Computed values

crystal, space group, method, remark, frequency of the highest optical mode at Γ with LO–TO splitting [cm⁻¹]
FePS3, C2/m, PBEsol, "the same as without the splitting, since it is a metal in PBEsol", 504
YAG (yttrium aluminum garnet), -, "r2SCAN, harmonic", -, 868
hübnerite (manganese(II) tungstate), -, PBE+D3, D3 may have made this false, 791
Ta4AlC3, P63/mmc, HSE06, "the same as without the splitting, since it is a metal in HSE06", 732